Pb2CdSnS4 (Cmmm) by rMS-RPBEl → 50th-percentile optical transition energy 3.130 eV
MgGa2GeO6 (R-3) by DFT (PBEsol) → 50th-percentile optical transition energy 9.868 eV